First-principles data

| crystal | space group | method | result |
|---|---|---|---|
| LaS₃Sc | No. 62 | r2SCAN shifted to the HSE06 gap | theoretical onset above band gap 1.46 eV; onset of direct absorption at 10 per μm 2.98 eV; direct absorption at 589 nm 0.21 per μm; efficiency of an ideal solar cell 0.5 μm thick by direct absorption 6.1 % |
| C₁₂H₁₀Cl₂HgN₂O₄ | No. 2 | r2SCAN + SOC | r2SCAN gap with the coupling 2.40 eV |
| ordered In₀.₂₅Ga₀.₇₅Se | No. 186 | hybrid DFT (HSE06) | theoretical band gap 1.55 eV |
| YNiZn | P-62m | DFT (r2SCAN) | mean Bader basin volume (Y) 15.5 Å³; mean Bader basin volume (Ni) 19.5 Å³; mean Bader basin volume (Zn) 17.9 Å³ |
| CrLi₂O₈Tc₃ | No. 160 | r2SCAN+U | electron mass (in the ab plane) 5.0 m_e; electron mass (along c) 2.5 m_e |
| Au₃Ba₈In₂ | No. 65 | DFT (r2SCAN) | width of hyperbolic range 0.00 eV; mean interband ε2 from 800 to 2500 nm 23 |
| As₂AuBa₄Bi₂ | No. 12 | r2SCAN+rVV10 | states at the Fermi level per eV per atom of its element (Ba 5d) 0.046; states at the Fermi level per eV per atom of its element (Au 5d) 0.006; states at the Fermi level per eV per atom of its element (Bi 6s) 0.016; states at the Fermi level per eV per atom of its element (Bi 6p) 0.22; states at the Fermi level per eV per atom of its element (As 4s) 0.002; states at the Fermi level per eV per atom of its element (As 4p) 0.043 |
| AgF | No. 11 | DFT (r2SCAN) | mean Bader charge (Ag) 0.74 e; mean Bader charge (F) -0.74 e |